Q: What does transition-state theory on PBEsol give for a single Bi adatom at an A step (with a square microfacet) of Rh(111) (remark: the same calculation in r2SCAN+rVV10 missed its lab check on barriers)?
A: The single-path rate of terrace migration by hopping at 25 °C is 1.4e+09 s⁻¹, the single-path rate of terrace migration by hopping at 100 °C is 5.6e+09 s⁻¹, the single-path rate of terrace migration by hopping at 250 °C is 2.7e+10 s⁻¹ and the single-path rate of terrace migration by hopping at 400 °C is 6.5e+10 s⁻¹.

Q: What does transition-state theory on RPBE with PBEsol's prefactor give for an isolated Cr adatom at the B-type step (triangular microfacet) on Hf(0001) (remark: the same calculation in r2SCAN+rVV10 missed its lab check on barriers; the search for paths was incomplete; a saddle lies slightly off the traced path; only a scale, as the barrier is under 3 kT)?
A: The single-path rate of terrace migration by hopping at 25 °C is 1.4e+11 s⁻¹, the single-path rate of terrace migration by hopping at 100 °C is 2.3e+11 s⁻¹, the single-path rate of terrace migration by hopping at 250 °C is 4.2e+11 s⁻¹ and the single-path rate of terrace migration by hopping at 400 °C is 5.9e+11 s⁻¹.